Calculated properties

## tetragonal CuGa3As2Te2 (space group P-4m2, no. 115), (001) surface plane
the study of adsorption in HSE06 (starting from r2SCAN's structures) results
HSE06-calculated carbon adsorption energy ΔE_C: 4.56 eV